Calculated properties

cubic Ga1 Li1 Mg2 (space group Fm$\bar{3}$m), conduction electrons / r2SCAN with spin–orbit coupling (remark: The undoped crystal's own electrons and holes change the coefficient by 10 μV/K or more up to 10²¹ per cm³ at 300 K, up to 10²¹ at 600 K and up to 10²¹ at 900 K, and the second set's often at heavier doping and lower temperature too. Those values hang on the overlap, and on giving electrons and holes the same relaxation time. r2SCAN can close a real gap. HSE06 gives these bands no gap) / Seebeck coefficient (1e+18 cm⁻³ doping, 300 K): -1 uV/K / Seebeck coefficient (1e+19 cm⁻³ doping, 300 K): -1 uV/K / Seebeck coefficient (1e+20 cm⁻³ doping, 300 K): -2 uV/K / Seebeck coefficient (1e+21 cm⁻³ doping, 300 K): -5 uV/K